Calculated properties

We ran r2SCAN on P substituting for Se in HfSSe (P3m1) (1 in 9) (remark: doubtful) and found that its net spin moment of the cell is 0.481 μB and its largest spin moment on one atom is 0.078 μB.

We ran PBE on IrCuAl₄(11-20) surface (R-3m) (thickness t = 8.3 Å) and found that its surface energy is 1.36 J/m².

We ran PW91 on Mn replacing W in WGeSi (I4mm) (1/9 substitution) (remark: doubtful: it includes the strain energy of another functional's geometry) and found that its substitution energy is 0.42 eV.

We ran r2SCAN+rVV10 on Hf₃SnSe₈ (P-3m1) and found that its density of states within about 0.4 eV of the Fermi level is 0.121 states/eV per atom.